Task: estimate the r2SCAN+rVV10 with HSE06 band edges result for P63/mmc PtSn(10-10) on Amm2 BaTiO3(010) (remark: this method failed a lab check: a barrier's change between two metals on one substrate).
Answer: Schottky barrier Φ<sub>n</sub> 0.14 eV and Schottky barrier Φ<sub>p</sub> 3.37 eV

Q: What does r2SCAN+rVV10 with HSE06 band edges give for tetragonal TiAl<sub>3</sub>(001) on rock-salt NiO(100) (remark: this method failed a lab check: a barrier's change between two metals on one substrate)?
A: The Schottky barrier Φ<sub>n</sub> is 2.25 eV and the Schottky barrier Φ<sub>p</sub> is 2.38 eV.

Q: What does r2SCAN+rVV10 with HSE06 band edges give for face-centered cubic Pt(100) on B1 MgO(100) (remark: this method failed a lab check: a barrier's change between two metals on one substrate)?
A: The Schottky barrier Φ<sub>n</sub> is 4.30 eV and the Schottky barrier Φ<sub>p</sub> is 2.39 eV.

Task: estimate the r2SCAN with HSE06 band edges result for a C<sub>49</sub>-TiSi<sub>2</sub> contact to CdTe(001) (remark: this method failed a lab check: a barrier's change between two contacts on one III–V crystal; this method failed a lab check: a barrier's change between two nitrides or other such compounds on Si or Ge).
Answer: Schottky barrier Φ<sub>n</sub> 0.37 eV and Schottky barrier Φ<sub>p</sub> 0.87 eV